Simulation summary

Formula; Case; Functional; Remark; Result
the gas-phase ligand exchange RuCp2 + Al(CH3)3 → Ru(CH3)Cp + Al(CH3)2Cp; -; PBE0-D3(BJ)//ωB97X-D3(BJ); not checked against measurements; ΔHr(T = 298 K) 295.6 kJ/mol
Ti(0001) with 3.4×10¹⁴ cm⁻² Br adsorbed on the terrace; etch step *TiBr + *Br → TiBr2(g) (the Ti is an adatom, and takes Br from the terrace), simulation cell with a 1.19 nm² cross-section parallel to the surface; RPBE//r2SCAN+rVV10; "not checked against measurements; a higher saddle may lie on the way; its electronic state is in doubt; r2SCAN+rVV10's magnetism here may be an artefact"; "E_act 0.07 eV; Ea,rev (from the adsorbed products) 0.16 eV"